DFT results

GaIrSrZn [R3m] | r2SCAN | a-axis length 4.341 Å | cell parameter along the c axis 16.42 Å
ScZn2 [P-62m], magnesium on the scandium site (MgSc), sublattice concentration 1/9 | r2SCAN | a-axis length 7.059 Å | cell parameter along the c axis 3.536 Å | ⟨dNN⟩ (dopant site, 11-fold coordination) 2.925 Å | change in average atomic volume -0.298 %
Br3Ca3Sb [Pm-3m] | r2SCAN | a-axis length 6.102 Å
Rh2BiTe3 [P-3], Se substituting for Te, 1 in 18 | r2SCAN (remark: doubtful: the k-mesh, or the interpolation on it, may be too coarse) | a-axis length 7.754 Å | cell parameter along the c axis 5.791 Å | change in average atomic volume 0.420 %